Computed values

Calculations on trimethylamine adsorbed on clean (111) facet of Cu (surface cell area 0.88 nm²) with r2SCAN+rVV10 yield an adsorption-induced change in cell dipole moment, positive with the positive end outward of 0.59 e Å, a change in work function upon adsorption of -1.20 eV, a zero-point correction to the adsorption energy, ΔE_ZPE of 0.04 eV and a harmonic adsorption entropy at 250 °C and 1 bar of -159 J/(mol K).

With r2SCAN+rVV10, we obtain for tetrakis(dimethylamido)zirconium adsorbed on methylated a-SiO2 representing SiOCH, with surface densities of 2.8 nm⁻² for Si-CH3 and 1.4 nm⁻² for OH (surface cell area 1.45 nm²) (remark: one patch of a glass that a learned potential made; the slab may have a lower form) an adsorption-induced change in cell dipole moment, positive with the positive end outward of 0.38 e Å, a zero-point correction to the adsorption energy, ΔE_ZPE of 0.17 eV and a harmonic adsorption entropy at 250 °C and 1 bar of -274 J/(mol K).

With r2SCAN+rVV10, we obtain for bis(cyclopentadienyl)dihydridomolybdenum adsorbed on clean (110) facet of Mo (surface cell area 1.12 nm²) (remark: the adsorbed molecule has a nearly broken bond) an adsorption-induced change in cell dipole moment, positive with the positive end outward of 0.69 e Å, a change in work function upon adsorption of -1.16 eV, a zero-point correction to the adsorption energy, ΔE_ZPE of -0.20 eV and a harmonic adsorption entropy at 250 °C and 1 bar of -198 J/(mol K).

Calculations on H2O adsorbed on a full inhibitor layer of methanesulfonic acid (bound by MeSO3H + NH2* → CH3SO3* + NH3; 3.4 per nm²) on amorphous Si3N4 with surface densities of 4.3 NH2 and 4.3 NH per nm² (surface cell area 1.16 nm²) with r2SCAN+rVV10 (remark: one patch of a glass that a learned potential made; the slab has a lower form) yield an adsorption-induced change in cell dipole moment, positive with the positive end outward of 0.09 e Å, a zero-point correction to the adsorption energy, ΔE_ZPE of 0.10 eV and a harmonic adsorption entropy at 250 °C and 1 bar of -135 J/(mol K).

With r2SCAN+rVV10, we obtain for methoxytrimethylsilane adsorbed on bare W(110) (1.13 nm² cell) an adsorption-induced change in cell dipole moment, positive with the positive end outward of 0.85 e Å, a change in work function upon adsorption of -1.36 eV, a zero-point correction to the adsorption energy, ΔE_ZPE of 0.00 eV and a harmonic adsorption entropy at 250 °C and 1 bar of -193 J/(mol K).

With r2SCAN+rVV10, we obtain for SiH2Cl2 adsorbed on amorphous Al2O3 with 7.2 OH/nm² (surface cell area 1.11 nm²) (remark: includes a surface proton's move; one patch of a glass that a learned potential made; the slab has a lower form) an adsorption-induced change in cell dipole moment, positive with the positive end outward of -0.28 e Å, a zero-point correction to the adsorption energy, ΔE_ZPE of 0.09 eV and a harmonic adsorption entropy at 250 °C and 1 bar of -179 J/(mol K).

Calculations on 1,2,4-triazole adsorbed on amorphous HfO2 with 6.7 OH/nm² (surface cell area 1.19 nm²) with r2SCAN+rVV10 (remark: one patch of a glass that a learned potential made) yield an adsorption-induced change in cell dipole moment, positive with the positive end outward of 0.08 e Å, a zero-point correction to the adsorption energy, ΔE_ZPE of 0.05 eV and a harmonic adsorption entropy at 250 °C and 1 bar of -174 J/(mol K).

With r2SCAN+rVV10, we obtain for SiH3Cl adsorbed on bare Si0.5Ge0.5(100), with buckled dimers (p(2×2)) (1.22 nm² cell) (remark: one random arrangement of the alloy) an adsorption-induced change in cell dipole moment, positive with the positive end outward of 0.33 e Å, a zero-point correction to the adsorption energy, ΔE_ZPE of 0.02 eV and a harmonic adsorption entropy at 250 °C and 1 bar of -133 J/(mol K).

With r2SCAN+rVV10, we obtain for H2O adsorbed on a full inhibitor layer of hexamethyldisilazane (bound by SiMe3(NHSiMe3) → Si2C6H18N* + ½ H2; 1.9 per nm²) on clean (0001) facet of Ru (surface cell area 1.57 nm²) an adsorption-induced change in cell dipole moment, positive with the positive end outward of 0.22 e Å, a change in work function upon adsorption of -0.24 eV, a zero-point correction to the adsorption energy, ΔE_ZPE of 0.11 eV and a harmonic adsorption entropy at 250 °C and 1 bar of -159 J/(mol K).

Calculations on MoCl5 adsorbed on amorphous WO3 with 4.1 OH per nm² (a model of tungsten's native oxide) (1.46 nm² cell) with r2SCAN+rVV10 (remark: one patch of a glass that a learned potential made) yield an adsorption-induced change in cell dipole moment, positive with the positive end outward of -0.13 e Å, a zero-point correction to the adsorption energy, ΔE_ZPE of 0.03 eV and a harmonic adsorption entropy at 250 °C and 1 bar of -196 J/(mol K).

With r2SCAN+rVV10, we obtain for (dimethylamino)trimethylsilane adsorbed on hydroxylated rutile SnO2(110), with 4.7 terminal OH and 4.7 bridging OH per nm² (1.29 nm² cell) (remark: a lower, reacted state exists; sensitive to the slab's thickness) an adsorption-induced change in cell dipole moment, positive with the positive end outward of 0.28 e Å, a zero-point correction to the adsorption energy, ΔE_ZPE of 0.03 eV and a harmonic adsorption entropy at 250 °C and 1 bar of -184 J/(mol K).

Calculations on acetylacetone (enol) adsorbed on AlN(0001), with NH2 on three in four of the top Al atoms and NH3 on the rest (1.00 nm² cell) with r2SCAN+rVV10 (remark: the polar slab has an unscreened field) yield an adsorption-induced change in cell dipole moment, positive with the positive end outward of 0.03 e Å, a zero-point correction to the adsorption energy, ΔE_ZPE of 0.01 eV and a harmonic adsorption entropy at 250 °C and 1 bar of -166 J/(mol K).

With r2SCAN+rVV10, we obtain for aniline adsorbed on monoclinic ZrO2(-111), hydroxylated (4.5 bridging OH per nm²) (surface cell area 1.33 nm²) (remark: includes a rearrangement of the surface) an adsorption-induced change in cell dipole moment, positive with the positive end outward of 0.09 e Å, a zero-point correction to the adsorption energy, ΔE_ZPE of 0.06 eV and a harmonic adsorption entropy at 250 °C and 1 bar of -183 J/(mol K).

Calculations on H2O adsorbed on a full inhibitor layer of (dimethylamino)trimethylsilane (bound by SiMe3(NMe2) + H* → SiC3H9* + C2H7N; 3.9 per nm²) on amorphous Ta2O5 with 4.7 OH/nm² (surface cell area 1.27 nm²) with r2SCAN+rVV10 (remark: one patch of a glass that a learned potential made; the slab has a lower form) yield an adsorption-induced change in cell dipole moment, positive with the positive end outward of 0.07 e Å, a zero-point correction to the adsorption energy, ΔE_ZPE of 0.11 eV and a harmonic adsorption entropy at 250 °C and 1 bar of -152 J/(mol K).

With r2SCAN+rVV10, we obtain for H2O adsorbed on a full inhibitor layer of ethanol (bound by EtOH + OH* → C2H5O* + H2O; 4.1 per nm²) on amorphous TiO2 with 4.1 OH/nm² (surface cell area 1.46 nm²) (remark: one patch of a glass that a learned potential made) an adsorption-induced change in cell dipole moment, positive with the positive end outward of 0.05 e Å, a zero-point correction to the adsorption energy, ΔE_ZPE of 0.11 eV and a harmonic adsorption entropy at 250 °C and 1 bar of -156 J/(mol K).

Calculations on acetic acid adsorbed on amorphous MoO3 slab with a surface OH density of 4.1 per nm², modeling the native oxide on molybdenum (surface cell area 1.46 nm²) with r2SCAN+rVV10 (remark: one patch of a glass that a learned potential made) yield an adsorption-induced change in cell dipole moment, positive with the positive end outward of 0.39 e Å, a zero-point correction to the adsorption energy, ΔE_ZPE of 0.05 eV and a harmonic adsorption entropy at 250 °C and 1 bar of -178 J/(mol K).

Calculations on aniline adsorbed on bare NiAl(110) surface (surface cell area 0.92 nm²) with r2SCAN+rVV10 yield an adsorption-induced change in cell dipole moment, positive with the positive end outward of 0.57 e Å, a change in work function upon adsorption of -1.12 eV, a zero-point correction to the adsorption energy, ΔE_ZPE of 0.06 eV and a harmonic adsorption entropy at 250 °C and 1 bar of -178 J/(mol K).

With r2SCAN+rVV10, we obtain for (dimethylamino)trimethylsilane adsorbed on TiN(111) + 1 ML O (next-layer N sites) + 1/3 ML H (on O) (surface cell area 0.93 nm²) an adsorption-induced change in cell dipole moment, positive with the positive end outward of 0.33 e Å, a change in work function upon adsorption of -0.64 eV, a zero-point correction to the adsorption energy, ΔE_ZPE of 0.02 eV and a harmonic adsorption entropy at 250 °C and 1 bar of -196 J/(mol K).

Calculations on RuO4 adsorbed on hydroxylated wurtzite ZnO(0001) (5.6 bridging OH/nm²) (surface cell area 1.08 nm²) with r2SCAN+rVV10 (remark: includes a rearrangement of the surface; the polar slab has an unscreened field) yield an adsorption-induced change in cell dipole moment, positive with the positive end outward of -1.02 e Å, a zero-point correction to the adsorption energy, ΔE_ZPE of 0.06 eV and a harmonic adsorption entropy at 250 °C and 1 bar of -177 J/(mol K).

Calculations on H2 adsorbed on pristine C54-TiSi2(001) (surface cell area 1.57 nm²) with r2SCAN+rVV10 (remark: the slab has a lower form) yield an adsorption-induced change in cell dipole moment, positive with the positive end outward of 0.06 e Å, a change in work function upon adsorption of -0.08 eV, a zero-point correction to the adsorption energy, ΔE_ZPE of 0.12 eV and a harmonic adsorption entropy at 250 °C and 1 bar of -110 J/(mol K).

With r2SCAN+rVV10, we obtain for Mo(CO)6 adsorbed on bare cubic TaN(100), distorted (surface cell area 1.54 nm²) (remark: a structure isn't fully relaxed; the ideal slab's distortion is peculiar to this cell) an adsorption-induced change in cell dipole moment, positive with the positive end outward of -1.07 e Å, a change in work function upon adsorption of 1.17 eV, a zero-point correction to the adsorption energy, ΔE_ZPE of -0.02 eV and a harmonic adsorption entropy at 250 °C and 1 bar of -268 J/(mol K).

With r2SCAN+rVV10, we obtain for HfCl4 adsorbed on bare WC(0001), ending in W (surface cell area 0.88 nm²) (remark: a lower, reacted state exists; the adsorbed molecule has a nearly broken bond) an adsorption-induced change in cell dipole moment, positive with the positive end outward of 0.18 e Å, a change in work function upon adsorption of -0.40 eV, a zero-point correction to the adsorption energy, ΔE_ZPE of 0.02 eV and a harmonic adsorption entropy at 250 °C and 1 bar of -182 J/(mol K).

Calculations on pyridine adsorbed on Cu native-oxide surrogate, Cu2O(100) with 5.6 bridging OH per square nanometer (surface cell area 1.43 nm²) with r2SCAN+rVV10 yield an adsorption-induced change in cell dipole moment, positive with the positive end outward of 0.30 e Å, a zero-point correction to the adsorption energy, ΔE_ZPE of 0.03 eV and a harmonic adsorption entropy at 250 °C and 1 bar of -154 J/(mol K).